DFT results

With r2SCAN, we obtain for Ti8SnO [C222_1, orthorhombic] a volume of 16.3 Å³/atom.
With r2SCAN+rVV10, we obtain for the (0001) surface of Na4Hf3Be8 [R-3m] a surface energy γ of 0.25 J m⁻².
Calculations on ScSeCl [Pmmn, orthorhombic] with QSGW with the vertex yield an Eg (QSGW with vertex corrections) of 2.95 eV and a lowest direct QP bandgap (QSGW incl. vertex correction) of 3.08 eV.
Calculations on α-hafnium molybdate with r2SCAN+rVV10 yield a magnetic moment per atom of 0.00 μB per atom.